When a freestanding (110)-oriented tetragonal Hf<sub>0.5</sub>Zr<sub>0.5</sub>O<sub>2</sub> (P42/nmc) thin film with a thickness of 6 cation layers (indexed on a 3.6 × 3.6 × 5.2 Å cell, Hf and Zr in alternate planes, with 2 NH3 taken up on each face per 26 Å² cell) is calculated with r2SCAN+rVV10 (remark: not checked against measurements), the ΔE<sub>bulk</sub> of the parent phase relative to the m-phase (P21/c) is 94.9 meV per cation. When a freestanding (001)-oriented tetragonal HfO<sub>2</sub> (P42/nmc) thin film with a thickness of 6 cation layers (indexed on a 3.6 × 3.6 × 5.2 Å cell, with 1 × (O replaced by NH) on each face per 25 Å² cell) is calculated with PBEsol on r2SCAN+rVV10 geometries (remark: not checked against measurements), the ΔE<sub>bulk</sub> of the parent phase relative to the m-phase (P21/c) is 134.8 meV per cation. We ran r2SCAN+rVV10 on a polar o-phase (Pca21) ZrO<sub>2</sub> (101) film with 8 layers of metal ions and vacuum on both sides (polar axis c, with 3 H2O taken up on each face per 37 Å² cell) (remark: not checked against measurements) and found that its ΔE<sub>bulk</sub> of the parent phase relative to the m-phase (P21/c) is 34.8 meV per cation.